Q: What does PBEsol on HSE06 geometries give for Sc on the Al site next to H at an interstitial site in w-AlN (charge 0, spin 1/2, about Cs symmetry, nucleus: N with 3 Al at 1.86 to 1.87 Å and 1 Sc at 2.05 Å, 2.44 Å from the atom with the most spin, mean of 2 alike) (remark: this charge is never the stable one)?
A: The isotropic ¹⁴N hyperfine coupling a is 2.86 MHz, the axial ¹⁴N hyperfine coupling b (A∥ = a + 2b) is 2.17 MHz, the quadrupole coupling eQVzz/h of ¹⁴N is -0.87 MHz and the net spin on the atom (in its Voronoi cell) is 0.039 electrons.

Q: What does r2SCAN on HSE06 geometries give for Ag at an interstitial site in α-GaN (charge +2, spin 1/2, about Cs symmetry, nucleus: N with 3 Ga at 1.90 to 2.01 Å and 1 Ag at 2.07 Å, with the most spin) (remark: in a test radical the isotropic part was over 25% off the all-electron value)?
A: The isotropic ¹⁴N hyperfine coupling a is 40.8 MHz and the axial ¹⁴N hyperfine coupling b (A∥ = a + 2b) is 27.2 MHz.